Calculated properties

| crystal | symmetry | case | theory | remark | result |
|---|---|---|---|---|---|
| Al₂Ti₂O₇ | C2/c | uniaxial [001] strain of +0.75% | r2SCAN | - | total energy per atom referenced to zero strain 0.196 meV/atom; σ_uniaxial (tensile > 0) 1.096 GPa |
| Pd₄CuIn₅ | P3m1 | (0001) biaxial strain, ε_∥ = +2%, ε_⊥ = 0 | PET-MAD-S 1.6 (machine-learned potential) | - | total energy per atom referenced to zero strain 6.706 meV/atom; mean in-plane stress σ_∥ (positive = tensile) 2.754 GPa |
| V5Pd | P4/mmm | +0.8% biaxial strain in the (001) plane | CHGNet 0.3.0 (machine-learned potential) | - | total energy per atom referenced to zero strain 0.888 meV/atom; mean in-plane stress σ_∥ (positive = tensile) 1.244 GPa |
| CaCuO₂ | Cmmm | -1.5% (010) biaxial strain | MACE-MPA-0 (machine-learned potential) | - | total energy per atom referenced to zero strain 5.023 meV/atom; mean in-plane stress σ_∥ (positive = tensile) -4.543 GPa |
| Ti₃Pt₄Bi₄ | I-42m | -1% (100) biaxial strain | r2SCAN | - | total energy per atom referenced to zero strain 1.993 meV/atom; mean in-plane stress σ_∥ (positive = tensile) -1.330 GPa |
| Ta₂Se | P4/nmm | -2% (001) biaxial strain | rVV10 | doubtful | total energy per atom referenced to zero strain 14.60 meV/atom |
| NbAs | I41md | +2.25% shear strain between [001] and [110] | PBEsol | - | total energy per atom referenced to zero strain 1.915 meV/atom; shear stress τ 1.824 GPa |
| Bi2CN2O2 | P-3m1 | +2.4% biaxial strain in the (10-10) plane, other dimensions held | PET-OMat-S (machine-learned potential) | - | total energy per atom referenced to zero strain 11.72 meV/atom; mean in-plane stress σ_∥ (positive = tensile) 4.624 GPa |
| NiCuAl₄ | P3m1 | (10-10) biaxial strain, ε_∥ = -3%, ε_⊥ = 0 | EAM (force field) | - | total energy per atom referenced to zero strain 15.71 meV/atom; mean in-plane stress σ_∥ (positive = tensile) -5.549 GPa |
| MgZn₂Cl₆ | C2/m | -0.75% (001) biaxial strain | r2SCAN+rVV10 | - | total energy per atom referenced to zero strain 0.487 meV/atom; mean in-plane stress σ_∥ (positive = tensile) -0.460 GPa |
| Zr₃Co₄Si₄ | Immm | (001) biaxial strain, ε_∥ = -2.4%, ε_⊥ = 0 | r2SCAN | doubtful | total energy per atom referenced to zero strain 24.25 meV/atom |
| tetragonal KNbO₃ | - | +5.4% [110]/[001] shear strain | r2SCAN | - | total energy per atom referenced to zero strain 8.269 meV/atom; shear stress τ 4.448 GPa |
| B20 CoGe | - | (001) biaxial strain, ε_∥ = -3.6%, ε_⊥ = 0 | vdW-DF2 | - | total energy per atom referenced to zero strain 21.66 meV/atom; mean in-plane stress σ_∥ (positive = tensile) -7.758 GPa |
| FePtNi₄ | Cmmm | +1.5% (100) biaxial strain | SevenNet-0 (machine-learned potential) | - | total energy per atom referenced to zero strain 2.426 meV/atom; mean in-plane stress σ_∥ (positive = tensile) 2.080 GPa |
| MoO3-II | P21/m | -1.5% uniaxial strain along [100] | r2SCAN+rVV10 | - | total energy per atom referenced to zero strain 1.590 meV/atom; σ_uniaxial (tensile > 0) -2.645 GPa |
| LaAuO₂ | Pnnm | +0.5% (010) biaxial strain | r2SCAN | - | total energy per atom referenced to zero strain 0.327 meV/atom; mean in-plane stress σ_∥ (positive = tensile) 0.803 GPa |
| RhSnTe | P2₁/c | +3% (010) biaxial strain | MACE-MPA-0 (machine-learned potential) | - | total energy per atom referenced to zero strain 16.94 meV/atom; mean in-plane stress σ_∥ (positive = tensile) 3.746 GPa |
| ordered Hf₀.₅Zr₁.₅MoSi₂ | Amm2 | (001) biaxial strain, ε_∥ = +2%, ε_⊥ = 0 | PET-OMAD-S (machine-learned potential) | - | total energy per atom referenced to zero strain 14.43 meV/atom; mean in-plane stress σ_∥ (positive = tensile) 6.651 GPa |
| scheelite-type ScVO₄ | - | -1% (001) biaxial strain | r2SCAN | - | total energy per atom referenced to zero strain 2.590 meV/atom; mean in-plane stress σ_∥ (positive = tensile) -3.687 GPa |
| VCrPt₆ | P4/mmm | +1.5% (001) biaxial strain | MACE-MPA-0 (machine-learned potential) | - | total energy per atom referenced to zero strain 6.680 meV/atom; mean in-plane stress σ_∥ (positive = tensile) 4.505 GPa |
| Al₃Mo₂Cu | P4/mmm | +1% (001) biaxial strain | PET-OMAD-S (machine-learned potential) | - | total energy per atom referenced to zero strain 2.183 meV/atom; mean in-plane stress σ_∥ (positive = tensile) 2.400 GPa |
| Fe5Si | P-62m | +1% biaxial strain in the (0001) plane, other dimensions held | BLYP | doubtful | total energy per atom referenced to zero strain 2.298 meV/atom; mean in-plane stress σ_∥ (positive = tensile) 3.058 GPa |
| Ta₂Si | I4/mcm | uniaxial [110] strain of +2.4% | MACE-MPA-0 (machine-learned potential) | - | total energy per atom referenced to zero strain 8.937 meV/atom; σ_uniaxial (tensile > 0) 7.276 GPa |
| Fe₇Pt | Cmmm | +2% (010) biaxial strain | PBEsol | doubtful | total energy per atom referenced to zero strain 10.73 meV/atom |